DFT results

When gaseous ZnMe(SH) (name: methyl(sulfanyl)zinc) is calculated with binary-encounter-Bethe (BEB) theory on Hartree-Fock orbitals with an ωB97M-V threshold (remark: not checked against measurements), the peak total electron-impact ionization cross section is 9.88 Å² and the electron energy at the peak of the ionization cross section is 70 eV.
When a free pair of neutral rhodium and tungsten atoms (lowest electronic state found, unrestricted calculation) is calculated with scalar-relativistic r2SCAN, the net number of unpaired spins (1.6 Å apart) is 3, the net number of unpaired spins (1.8 Å apart) is 3 and the net number of unpaired spins (2 Å apart) is 3.
We ran DFT-r2SCAN on one N atom replacing one O atom in a-InGaZnO4 at a reduced density of 5.24 g/cm³ (charge +1, as N bonded to an O, with O bonded to Ga at 1.90 Å, In at 2.42 Å, and N bonded to Ga at 1.91 Å, Zn at 2.00 Å, Ga at 2.02 Å) (remark: a learned potential made the glass; the holes would rather be in the valence band) and found that its O-N bond length is 1.513 Å, its highest harmonic wavenumber of the defect's atoms, with the host held is 809 cm-1, its Bader charge of that O is -0.89 e and its Bader charge of that N is -0.91 e.
When RuCp2 adsorbed on chlorinated monoclinic HfO2(-111), with 2.3 terminal Cl and 6.9 bridging Cl per nm² (coverage 0.76 per nm², intact) is calculated with RPA+rSE@PBEsol//r2SCAN+rVV10 (remark: not checked against measurements), the adsorption energy (negative if bound) is -0.48 eV.
We ran HISS on the •Si≡Si_2O defect in the near-interface region of HfO2/SiO2 on (001)-oriented Si (structural model 2) (depth 0.6 Å in the Si, lower (001) face against SiO2, interface 4) (remark: one site in one model; shallow levels aren't counted) and found that its stable charge with the Fermi level at the VBM of Si is 1 e and its stable charge with the Fermi level at the CBM of Si is 0.00 e.
We ran r2SCAN with HSE06 band edges on In_B in Al7BN8 (Cm, no. 8) (alloy with ordered site occupancies) (remark: the carriers may be the host's own; a charge may not be stable) and found that its zero phonon line (hole capture at charge -2) is 4.42 eV, its relaxation energy (hole capture at charge -2) is 1.83 eV, its mean phonon energy (hole capture at charge -2) is 44 meV, its lower bound on the Huang Rhys factor (hole capture at charge -2) is 41.2, its classical barrier to nonradiative capture (hole capture at charge -2) is 0.92 eV and its emission width at 300 K (hole capture at charge -2) is 0.81 eV.
When the step in which adsorbed CH2CHCHCH2O and adsorbed O react to give adsorbed CH2CHCHCHO and adsorbed OH on Rh(211) is calculated with RPBE//rev-vdW-DF2 (remark: not checked against measurements), the reaction energy (each species adsorbed separately) is -0.96 eV.
We ran PBEsol at r2SCAN's lattice on O_As in CuAu-type In0.5Ga0.5As (In and Ga in alternate (001) planes (the real alloy is mostly random), charge +1, Cs symmetry, local vibrational mode: the 2nd highest of 2) and found that its harmonic wavenumber (64-site cell, one k-point) is 383 cm-1.
When VO(OH)3⁻(g) → VO(OH)2⁻(g) + OH(g) is calculated with ωB97M-V//ωB97X-D3(BJ) (remark: not checked against measurements; unsure, as CCSD(T) disagrees), the dissociation energy at 0 K is 4.17 eV.
When GeH(GeH3)2-H oxidation at the Ge-H bond (Ge cluster model, oxidant: HO2⁻, solvent: water) (oxidation in a single elementary step, 1 molar etchant, 3 more waters included explicitly) is calculated with PBE0-D3(BJ)/SMD//B3LYP-D4 (remark: this method missed its lab check; the change with temperature is unreliable; B3LYP-D4 and ωB97M-V disagree, so the saddle may be misplaced; ωB97M-V's barriers for Ge and SiGe are far above those from measured etch rates), the log10 of the Eyring rate per bond in s⁻¹ (80 °C, 1 mol/L of etchant) is -4.6.
We ran DFT-PBEsol on barium magnesium silicide (BaMg4Si3) (P4/mmm, no. 123) (at the r2SCAN equilibrium geometry) and found that its ballistic conductance per area (across the (001) plane) is 0.0897 ×10¹⁵ S/m², its ballistic conductance per area (across the (100) plane) is 0.134 ×10¹⁵ S/m², its ballistic conductance per area (across the (110) plane) is 0.141 ×10¹⁵ S/m², its ballistic conductance per area (across the (101) plane) is 0.132 ×10¹⁵ S/m² and its ballistic conductance per area (across the (111) plane) is 0.138 ×10¹⁵ S/m².
We ran r2SCAN+rVV10 on the reaction SiH2Cl2 → SiH2Cl* + Cl* (dissociative adsorption) on clean (110) surface of Mo (1.12 nm² supercell) and found that its Si-Cl distance at the transition state (a bond that the reaction breaks) is 2.48 Å and its lower bound on the transition state's imaginary frequency is 118 cm-1.
When V_O–2H complex near the interface of a-Al2O3 on a-In3GaZn2O8 (distance from interface 1 into the amorphous In3GaZn2O8: 0.4 Å) is calculated with DFT-HSE06 (remark: one site in one model; the passivant doesn't stay bonded at the defect), the net spin moment (charge state +4) is 0.00 μB.
We ran rev-vdW-DF2//r2SCAN+rVV10 on the etch step SF6(g) → F (on 1 Pd) + F (on 3 Pd) + SF4 (on 1 Pd), where the SF4 is held only through its F, with no bond from its S to the surface (SF6 breaking its S-F bond) on bare Pd(111) (1.05 nm² cell) (remark: not checked against measurements; its electronic state is in doubt) and found that its activation barrier (from the adsorbed state) is 0.55 eV, its transition-state energy (relative to the separated reactants) is 0.37 eV, its reverse barrier is 1.10 eV and its overall barrier (largest rise from any state to a later one) is 0.55 eV.
We ran DD-PBE0 on HSE06 geometries on Fe_i in β-trisilicon tetranitride (charge -2, spin 1, about Cs symmetry, nucleus: Si with 4 N at 1.71 to 1.74 Å, 3.69 Å from the atom with the most spin, mean of 2 alike) (remark: the isotropic part lacks core polarization) and found that its isotropic ²⁹Si hyperfine coupling a is 9.54 MHz and its axial ²⁹Si hyperfine coupling b (A∥ = a + 2b) is -0.39 MHz.
When gaseous ZrCl3(OiPr) (name: trichloro(isopropoxo)zirconium) is calculated with binary-encounter-Bethe (BEB) theory on Hartree-Fock orbitals with an ωB97M-V threshold (remark: not checked against measurements; Hartree-Fock's electronic state may differ from DFT's), the electron-impact ionization rate coefficient (Maxwellian electrons, kT = 2 eV) is 3.1e-16 m³/s, the electron-impact ionization rate coefficient (Maxwellian electrons, kT = 3 eV) is 3.2e-15 m³/s, the electron-impact ionization rate coefficient (Maxwellian electrons, kT = 5 eV) is 2.5e-14 m³/s and the electron-impact ionization rate coefficient (Maxwellian electrons, kT = 10 eV) is 1.4e-13 m³/s.
When AlCl4(ads) → AlCl3(ads) + Cl(ads) on Al-terminated Al3Ta(110) is calculated with r2SCAN+rVV10//rev-vdW-DF2 (remark: this method puts whole depositions too far uphill), the reaction energy (each species adsorbed separately) is -0.17 eV.
When the etch step (*Ge)2GeCl2 + HCl(g) → (*Ge)GeCl3 + *GeH (HCl breaking the Ge-Ge back bond; once the site has reacted with 1 HCl) on Ge(100)-(2×1):Cl with one Cl on each dimer atom (1.28 nm² supercell) is calculated with r2SCAN+rVV10 (remark: includes the strain of a crowded layer), the zero-point correction to the activation barrier (from the adsorbed state) is -0.04 eV, the zero-point correction to the transition-state energy (relative to the separated reactants) is -0.01 eV, the zero-point correction to the adsorption energy before reaction is 0.02 eV and the zero-point correction to the reaction energy (from the separated reactants to the product) is 0.06 eV.
We ran DFT-r2SCAN on Ge_Mg in rock salt magnesium monoxide (charge state 0) (remark: such values missed their lab check, which had only other elements; the frozen core may make Mg's shifts 10 to 20% too large) and found that its initial-state Mg 2p binding-energy shift from the perfect crystal (mean over 9 atoms 3.0 Å from the defect's centre) is 0.10 eV, its initial-state Mg 2p binding-energy shift from the perfect crystal (mean over 3 atoms 4.2 Å from the defect's centre) is -0.14 eV and its initial-state Mg 2p binding-energy shift from the perfect crystal (mean over 3 atoms 4.3 Å from the defect's centre) is -0.15 eV.
We ran r2SCAN + Boltzmann transport on single F atom adsorbed on the fcc Ir(100) surface in each periodic cell (slab supercell with a 118 Å² surface area per side) (remark: this method missed its lab check) and found that its diffuseness 1 - p of electron scattering (share of drift momentum lost, 0 if specular) is 0.383, its added resistivity times thickness per surface of a thick film is 2.84 μΩ cm nm, its diffuse-scattering cross-section per defect is 13.7 Å² and its rise in resistivity times thickness over the clean surface's, scaled to one defect per nm² is 1.02 μΩ cm nm.
We ran HSE06 + Boltzmann transport with a constant mean free path on lutetium germanide (LuGe2) (Cmcm, no. 63) (DFT-r2SCAN optimised structure, c0 < a0 < b0) (remark: the same calculation in r2SCAN missed its lab check; so anisotropic that a polycrystal's value can lie far from the mean) and found that its apparent carrier density from the size of the mean Hall coefficient at 295 K is 2.15 ×10²² cm⁻³ and its Hall mobility at 295 K per nm of mean free path is 2.24 cm²/(V s).
We ran r2SCAN+rVV10 on Hf0.5Zr0.5O2 (polar orthorhombic, Pca2_1) co-doped with Gd on 3.12% and Sc on 3.12% of cation sites, with charge-compensating vacancies on 1.56% of the O sublattice (zero stress, single Hf15Zr15GdScO63 SQS cell, homogeneous polarization switching with polar and spacer layers interchanged) (remark: not checked against measurements) and found that its energy of the reversed state relative to the start, with the dopants left in place is 11.1 meV per formula unit and its spontaneous polarization (half the charge switched along c) is 48.7 μC/cm².
We ran DFT-r2SCAN on an O atom (bonded to 3 In; 2.91 Å from the defect) at an O vacancy holding one H (charge -1; as H on metal; the missing O was bonded to 3 In; nearest metals In at 1.5 Å, In at 2.1 Å, In at 2.4 Å, Zn at 2.4 Å and In at 3.6 Å) in amorphous indium-zinc oxide (2:1 In:Zn) (remark: not checked against measurements; a learned potential made the glass; it may ionize in a larger cell; metals trap two of the electrons, and in HSE06 such forms are almost never as stable as charge +1; includes a lasting rearrangement of the glass; without the cell's charged background, about 0.2 eV higher per unit of positive charge; with the core hole its sign may differ) and found that its initial-state O 1s binding-energy shift (relative to its element's mean in the defect-free film) is -0.47 eV and its initial-state O 1s binding-energy shift (relative to the same atom without the defect) is -0.05 eV.
We ran ωB97M-V//ωB97X-D3(BJ) on gaseous GeF2(NH2) (name: amidodifluorogermanium) and found that its Ge 4s share of the orbital emptied by vertical ionization is 30 %, its N 2p share of the orbital emptied by vertical ionization is 25 %, its Ge 4p share of the orbital emptied by vertical ionization is 23 %, its F 2p share of the orbital emptied by vertical ionization is 16 %, its share of the orbital emptied by vertical ionization that lies outside the free atoms' occupied shells is 5 % and its root-mean-square radius of the orbital emptied by vertical ionization is 1.7 Å.
When H3PO4 attack on a Sc(OH)2(H2O)-NHSc(OH)2(H2O) cluster representing ScN with Sc–N bond rupture in aqueous medium (3 added explicit waters, c(etchant) = 1 mol/L, via initial addition of the new group to the metal) is calculated with LC-ωPBE-D3(BJ)/SMD//B3LYP-D4 (remark: this method missed its lab check; the change with temperature is unreliable; rough, as its top isn't a saddle; the metal has fewer neighbors than in many solids, so may react far more easily than its film; the metal may hold too few waters; ωB97M-V's barriers on metals are below measured ones; forms with a further bridge, which can be much lower, were left out), the log10 of the Eyring rate per bond in s⁻¹ (80 °C, 1 mol/L of etchant) is 4.4 and the log10 of the Eyring rate per bond in s⁻¹ (160 °C, 1 mol/L of etchant) is 6.2.
When the reaction O-H* + Ru(EtCp)2 → O-Ru(EtCp)* + EtCpH (Ru(EtCp)2 = bis(ethylcyclopentadienyl)ruthenium) at a full inhibitor layer of aniline (bound by aniline + OH* → C6H6N* + H2O; 3.9 per nm²), less one molecule per cell, on amorphous Ta2O5 with 4.7 OH/nm² (1.27 nm² supercell, gas pressure 10 Pa) is calculated with transition-state theory on r2SCAN+rVV10 (remark: not checked against measurements; crowded by its periodic images; from a constrained structure, not a true saddle; one patch of a glass that a learned potential made; the product can fall back, so it assumes a further step that takes 1 s; the slab has a lower form; with estimated vibrations), the log10 of the net rate per site in s⁻¹, ignoring competing reactions (150 °C) is -19.5, the log10 of the net rate per site in s⁻¹, ignoring competing reactions (250 °C) is -15.8 and the log10 of the net rate per site in s⁻¹, ignoring competing reactions (350 °C) is -12.5.
We ran RPBE-D3//r2SCAN+rVV10 on RuO4 adsorbed on bare α-Al2O3(0001) (coverage 0.73 per nm², intact) (remark: not checked against measurements; the gap nearly closes, so it's sensitive to the cell and method) and found that its adsorption energy (negative if bound) is -1.41 eV.
We ran DFT-r2SCAN on an O atom (bonded to 1 In and 2 Ga; 3.27 Å from the defect) at an O vacancy (charge +2; the missing O was bonded to 1 In and 2 Ga; nearest metals Ga at 2.4 Å, In at 2.5 Å, Ga at 2.9 Å, Ga at 2.9 Å and Ga at 3.3 Å) in amorphous In-Ga-Zn oxide (In:Ga:Zn = 1:4:1) (remark: such values missed their lab check; a learned potential made the glass) and found that its quadrupole coupling C_Q of ¹⁷O is 5.23 MHz and its field-gradient asymmetry η is 0.47.
When Pt on Al's site paired with one Al vacancy in Pt-Al compound Pt2Al3 (P-3m1, no. 164) is calculated with RPBE (remark: the same calculation in r2SCAN missed its lab check on diffusion in compounds; its lowest form is 2 × Al vacancy plus Pt interstitial), the migration barrier (in the basal plane) is 1.14 eV, the activation energy of diffusion, formation plus migration (in the basal plane, stoichiometric crystal at 300 °C) is 4.80 eV, the migration barrier counted from the lowest metastable state on its path (in the basal plane) is 1.00 eV and the saddle-point energy relative to the unreconstructed defect (in the basal plane) is 0.91 eV.
We ran PBE0-D3(BJ)//ωB97X-D3(BJ) on gaseous W(PF3)2⁺ (quartet, cation of: bis(trifluorophosphine)tungsten) (remark: the doublet is spin-contaminated, so the true gap may differ much; a ground state's spin is unsure) and found that its electronic energy of the doublet relative to the quartet is 0.63 eV.
We ran optB88-vdW//r2SCAN+rVV10 on the reaction [C2H5O]* + MoCl5 → Cl* + [C2H5O]MoCl4* at a full inhibitor layer of ethanol (bound by EtOH → C2H5O* + ½ H2; 6.7 per nm²), less one molecule per cell, on bare W(110) (1.48 nm² cell) (remark: not checked against measurements; from a constrained structure, not a true saddle; the reference layer relaxed to a lower form; the top may be a constrained point on the way into the layer) and found that its transition-state energy (relative to the separated reactants) is -0.94 eV.
When crystalline InGaZnO4 (R3m) at a substitutional Sn doping level of 1.4×10²¹/cm³ (In-site fraction 11.1%) (crystalline, Ga and Zn in distinct layers, ordered neutral dopants, lattice constants fixed at pristine r2SCAN values, SOC neglected) is calculated with LAK on r2SCAN geometries (remark: the same calculation in HSE06 missed its lab check), the optical effective mass along c (undoped host with as many electrons in rigid bands) is 0.518 m_e and the optical effective mass perpendicular to c (undoped host with as many electrons in rigid bands) is 0.444 m_e.